crystal, system, functional, remark, ¹⁷O quadrupole coupling C_Q (eQV_zz/h) [MHz]
a-InGaZnO4 cooled at a rate of 270 × 10¹² K/s, "O atom (bonded to 2 Ga and 1 Zn; 3.12 Å from the defect) at an O vacancy (charge 0; the missing O was bonded to 2 In, 1 Ga and 1 Zn; nearest metals Zn at 1.8 Å, In at 1.9 Å, In at 2.7 Å, Ga at 3.3 Å and Ga at 3.5 Å)", HSE06 on r²SCAN geometries, such values missed their lab check; a learned potential made the glass; includes a lasting rearrangement of the glass, 5.47